First-principles data

- (010) TiCoSi surface (P2₁/m), film thickness 5.5 Å: HSE calculated energy band gap 0.00 eV
- Li₃SbNi₂O₆ (C2/m), neutral lithium-on-nickel antisite defect, 36-site supercell: r²SCAN net spin magnetisation per cell 9 μB, largest atomic spin magnetic moment 1.658 μB
- (110) HfTiAuCu surface (P4mm), film thickness 4.6 Å: r²SCAN+SOC calculated energy band gap 0.00 eV
- MnCo₂Se₆ (C2/m), two-dimensional crystal, number of layers: 1: MS-B86bl magnetic moment 0.30 μB/atom